Calculated properties

| formula | space group | system | method | result |
|---|---|---|---|---|
| Ti6CoCu | I4/mmm | (100) surface, 6.3 Å film | HSE | density of states within about 0.2 eV of the Fermi level 0.750 states/eV per atom |
| silicon monotelluride | R-3m, #166 | two-dimensional crystal, 1 layer | HISS | density of states within about 0.2 eV of the Fermi level 0.079 states/eV per atom |
| CaLa4N4 | I4/m, #87 | - | GGA-PBEsol | density of states within about 0.2 eV of the Fermi level 0.574 states/eV per atom |
| CoPd3 | R-3m, #166 | (11-20) surface plane, 4.0 Å film | GAM | density of states within about 0.2 eV of the Fermi level 1.538 states/eV per atom; spin polarisation near the Fermi level -72.79 %; largest spin moment on one atom 2.207 μB |
| BaRh4Sn6 | I-42m, #121 | (001) surface plane, 9.6 Å film | optB88-vdW | density of states within about 0.2 eV of the Fermi level 0.576 states/eV per atom |
| BaAgSi | - | (11-20)-oriented slab, about 11 Å thick (on the ordered crystal's own axes), with Cu for the outermost Ag | vdW-DF3-opt1 | density of states within about 0.2 eV of the Fermi level 0.806 states/eV per atom |
| NbPt3 | Pmmn | - | HSE | density of states within about 0.2 eV of the Fermi level 0.429 states/eV per atom |
| TiMo3 | Immm, #71 | - | GGA-PBEsol | density of states within about 0.2 eV of the Fermi level 0.648 states/eV per atom; mean Fermi velocity 5.190 10⁵ m/s |